First-principles data

Formula	Space group	System	Method	Result
NbCo₂	P6₃/mmc	ε_[0001] = -1%, uniaxial	HISS	net magnetic moment μ 1.53 μ_B/atom
CaMg2Ge2	I4/mmm	-	DFT (LDA)	formation enthalpy -0.46 eV/atom
BaNiCu₂	R3m	biaxially strained by +2% in the (0001) plane, cell otherwise fixed	DFT-HSE06	near-Fermi-level density of states (DOS, window half-width ≈ 0.2 eV) 0.375 states/eV per atom; average Fermi velocity 7.140 10⁵ m/s
Mn₂Fe₂Pd₃	Imm2	-	DFT-HSE06	near-Fermi-level density of states (DOS, window half-width ≈ 0.2 eV) 0.302 states/eV per atom; spin polarization P close to the Fermi level -27.44 %; largest on-site spin moment 3.870 μB